- an α-In2Se3-type monolayer of GaInS2Se (S-Ga-Se-In-S from the bottom), the polar form is the one with its fourfold metal below, uniform polarization reversal at fixed lattice, starting with the fourfold metal below and sixfold above, s is the path length over all atoms: r2SCAN+rVV10 (remark: not checked against measurements) electrostatic potential difference Δφ at reaction coordinate s = 4.38 Å, vacuum above minus below 1.26 V